{"compound": "TiMo(100)", "space_group": "Cmmm, #65", "system": "6.3 Å thick film", "method": "DFT-PBEsol", "electron work function [eV]": 3.72}
{"compound": "Ag₂CuSn(010)", "space_group": "P2₁/m, #11", "system": "7.0 Å thick film", "method": "DFT-PBE", "electron work function [eV]": 4.38}
{"compound": "TaMoN2", "system": "(10-10) film, about 8 Å thick, with As for the outermost N", "method": "DFT-PBEsol", "electron work function [eV]": 4.85}
{"compound": "B1 PbS(110)", "system": "6.4 Å thick film", "lab value": "PbS (Fm-3m): work function 4.8 eV", "method": "DFT-HSE06", "electron work function [eV]": 4.42}